First-principles data

At the PBEsol+D3 level, Sb substituting for Ge (6-fold site) in Al6Ge5 (R-3c) (1 in 30) (remark: doubtful: it includes the strain energy of another functional's geometry) shows a substitution energy of 0.57 eV. At the r2SCAN level, the Mn$_{\mathrm{Ge}}$ defect in Hf$_{2}$Ge (I4/mcm) (1-in-8 replacement) (remark: doubtful: it includes the strain energy of another functional's geometry) shows a substitution energy of 2.82 eV. According to r²SCAN+rVV10, the Al$_{\mathrm{Ge}}$ defect in La$_{2}$NiGeO$_{6}$ (C2/m) (1-in-4 replacement) (remark: not the ground state; doubtful: it includes the strain energy of another functional's geometry) has a substitution energy of -2.51 eV. According to r²SCAN+rVV10, the Ge$_{\mathrm{N}}$ defect in ZnCN$_{2}$ (C2) (1-in-16 replacement) has a substitution energy of 4.12 eV.